{"compound": "HfPtSi", "space_group": "F-43m", "system": "+2% uniaxial strain along [001]", "method": "PBE", "theoretical E_g^dir [eV]": 2.062}
{"compound": "MoS₂", "system": "two-dimensional structure, -2% uniaxial strain along the shortest lattice vector", "method": "HSE06", "theoretical E_g^dir [eV]": 2.254}
{"compound": "Zn₂PCl", "space_group": "P3m1, #156", "method": "HSE06", "theoretical E_g^dir [eV]": 0.437}
{"compound": "ordered AlP₀.₅As₀.₅", "space_group": "P4̄m2, #115", "method": "HSE03", "theoretical E_g^dir [eV]": 1.978}
{"compound": "ordered Ga₀.₆Al₀.₄P₀.₆As₀.₄", "space_group": "R3m, #160", "method": "HSE06", "theoretical E_g^dir [eV]": 2.236}
{"compound": "tetragonal BaO₂", "space_group": "I4/mmm, #139", "system": "+1.5% [110] uniaxial strain", "method": "PBE", "theoretical E_g^dir [eV]": 2.276}
{"compound": "AlGaZnO₄", "space_group": "Imma, #74", "system": "(100) plane strained biaxially by +1.5%", "method": "LDA", "theoretical E_g^dir [eV]": 3.109}
{"compound": "GaMg₆LiO₈", "space_group": "P4/mmm, #123", "method": "r2SCAN", "theoretical E_g^dir [eV]": 3.814}